Calculated properties

* Ti2Nb4Mo8AlAg [C2/m]: PET-OMat-S (machine-learned potential) shear modulus (VRH average) 43.13 GPa, VRH-averaged elastic modulus E 120.0 GPa, highest zone-center phonon frequency of the computed cell 309.4 cm^-1, mixing energy relative to TiNb₂Mo₄Al and TiNb₂Mo₄Ag in the R3̄m structure -1.373 meV/atom, Hill-averaged Poisson ratio 0.391, longitudinal sound velocity vl (polycrystalline) 5.276 km s⁻¹
* monoclinic Bi₃GaO₆ [P2₁/c], (001) surface, 8.1-Å-thick slab: PBEsol surface formation energy 0.38 J/m²
* rhombohedral ZnMn₃O₇ [R3̄], silver substitutional on zinc, 1/4 substitution: GAM (remark: not the ground state) total spin magnetic moment of the cell 35 μ_B, largest on-site spin moment 3.077 μ_B
* β-Ca₃N₂, bismuth substitutional on calcium, 1/18 substitution: HSE06 theoretical largest gap near EF 0.804 eV, theoretical gap between the highest occupied and lowest unoccupied levels 0.804 eV, total spin magnetic moment of the cell 1 μ_B, largest on-site spin moment 0.172 μ_B; vs expt.: undoped Ca3N2 (α, anti-bixbyite, Ia-3): band gap = 1.55 eV
* orthorhombic La₄RhGa₃ [Pmm2], scandium substitutional on lanthanum (next to 7 Ga), 1/16 substitution: r2SCAN+SOC (remark: doubtful: it includes the strain energy of another functional's geometry) substitution energy 0.38 eV
* monoclinic Mg₂CdHgSe₄ [Cm]: PBEsol average volume per atom 27.3 Å³/atom
* YMn3AlGa3O12 [R-3]: r2SCAN (remark: not the ground state) longitudinal sound velocity vl (polycrystalline) 8.095 km s⁻¹, polycrystalline transverse sound velocity 4.498 km s⁻¹, Debye temperature (elastic) 698.0 K
* hexagonal TaRu₃ [P6₃/mmc]: TM DOS near EF (about ±0.4 eV) 1.163 states/eV per atom